Calculated properties

We ran r2SCAN meta-GGA on an In vacancy near the interface of HfO2 on In-terminated InAs(001) (0.2 Å into the InAs from interface 2, the lower cation-terminated (001) face of InAs against HfO2, at a site bonded to 2 As + 3 O) (remark: one site in one model; one charge is only metastable; includes a wider rearrangement of the stack; the carrier is trapped on other atoms nearby; the defect moves or rebonds away from this site; not converged with the cell's size; the same calculation in HSE06 missed its lab check) and found that its ε(+1/0) − E_VBM, InAs is 0.96 eV and its ε(0/-1) − E_VBM, InAs is -0.67 eV.

We ran r2SCAN meta-GGA on an As vacancy near the interface of Al2O3 on In-terminated InAs(001) (2.0 Å into the InAs from interface 1, the upper cation-terminated (001) face of InAs against Al2O3, at a site bonded to 4 In) (remark: one site in one model; one charge is only metastable; a nearby site is lower; a lower state of another sort isn't counted; includes a wider rearrangement of the stack; the defect moves or rebonds away from this site; not converged with the cell's size; a charge may be bound only by the small cell; the same calculation in HSE06 missed its lab check) and found that its ε(+1/0) − E_VBM, InAs is 0.86 eV.